Computed values

With PBE0-D3(BJ)//ωB97X-D3(BJ), we obtain for gaseous TiH2 (name: titanium dihydride) (remark: not checked against measurements) a vertical ionization energy of 7.71 eV, an adiabatic ionization energy (the cation is rearranged) of 6.86 eV and a vertical electron affinity of 0.47 eV.

Calculations on a C atom (in a molecule with no bond to the surface; bonded to 2 H, O and C) of intact adsorbed EtOH on SiO2(101) (α-cristobalite, OSiMe3: 2.4 nm⁻², OH: 2.4 nm⁻²) (θ = 0.61 nm⁻²) with r2SCAN ΔSCF on r2SCAN+rVV10 geometries (remark: its lab check passed, but had no case like this; one of several forms of this termination) yield a core-level C 1s binding energy (from the vacuum level of the adsorbate-free surface, calibrated to one measured line) of 291.24 eV.